Computed values

Task: estimate the RPBE result for Sn diffusion along the Σ3(111)[1-10] symmetric tilt GB in bcc Mo (remark: the same calculation in r2SCAN missed its lab check).
Answer: energy penalty for substitutional occupancy by Sn relative to its most stable state there 0.00 eV, energy of the Sn_Mo–v_Mo pair above the most favourable Sn configuration there 0.90 eV and energy of the Sn interstitial/interstitialcy relative to the lowest-energy Sn configuration there 1.04 eV